{"compound": "Ag5Au2Ge", "space_group": "Pbam", "method": "r2SCAN", "ρλ figure of merit along the worst transport axis [×10⁻¹⁶ Ω m²]": 14.8}
{"compound": "Ba2Pt4AgBi3", "space_group": "P-4m2", "method": "r2SCAN+rVV10", "ρλ figure of merit along the worst transport axis [×10⁻¹⁶ Ω m²]": 28.6}
{"compound": "Y6Ge2As3Se", "space_group": "C2/m", "method": "r2SCAN", "ρλ figure of merit along the worst transport axis [×10⁻¹⁶ Ω m²]": 66.0}
{"compound": "Cu3Co4ZrO12", "space_group": "Immm", "method": "r2SCAN+U", "ρλ figure of merit along the worst transport axis [×10⁻¹⁶ Ω m²]": 703, "transport spin polarisation [%]": 58}
{"compound": "Mg6CuAg5", "space_group": "Cmmm", "method": "r2SCAN", "ρλ figure of merit along the worst transport axis [×10⁻¹⁶ Ω m²]": 10.7}
{"compound": "Mg3HfPt4", "space_group": "Pmma", "method": "r2SCAN", "ρλ figure of merit along the worst transport axis [×10⁻¹⁶ Ω m²]": 23.6}
{"compound": "Mg8Cu2In", "space_group": "C2/m", "method": "r2SCAN", "ρλ figure of merit along the worst transport axis [×10⁻¹⁶ Ω m²]": 15.1}
{"compound": "Mg5Pt4Au", "space_group": "P4/mmm", "method": "r2SCAN", "ρλ figure of merit along the worst transport axis [×10⁻¹⁶ Ω m²]": 14.8}
{"compound": "Mo2PtC", "space_group": "P-3m1", "method": "r2SCAN", "ρλ figure of merit along the worst transport axis [×10⁻¹⁶ Ω m²]": 11.8}
{"compound": "Ti2CrNiIr2Al2", "space_group": "P-4m2", "method": "r2SCAN", "ρλ figure of merit along the worst transport axis [×10⁻¹⁶ Ω m²]": 21.5, "transport spin polarisation [%]": 8}
{"compound": "HfTiAgAu", "space_group": "P4mm", "method": "r2SCAN", "ρλ figure of merit along the worst transport axis [×10⁻¹⁶ Ω m²]": 25.9}
{"compound": "Ba2Sb3", "space_group": "Immm", "method": "r2SCAN+rVV10", "ρλ figure of merit along the worst transport axis [×10⁻¹⁶ Ω m²]": 447}
{"compound": "Pd8In2Te", "space_group": "P4/mmm", "method": "r2SCAN", "ρλ figure of merit along the worst transport axis [×10⁻¹⁶ Ω m²]": 31.8}
{"compound": "Ba2Ir4In13", "space_group": "Cmc2_1", "method": "r2SCAN", "ρλ figure of merit along the worst transport axis [×10⁻¹⁶ Ω m²]": 101}
{"compound": "Y2MoCrC3", "space_group": "Cm", "method": "r2SCAN", "ρλ figure of merit along the worst transport axis [×10⁻¹⁶ Ω m²]": 58.4, "transport spin polarisation [%]": -12}
{"compound": "La8CuGa2", "space_group": "C2/m", "method": "r2SCAN", "ρλ figure of merit along the worst transport axis [×10⁻¹⁶ Ω m²]": 37.8}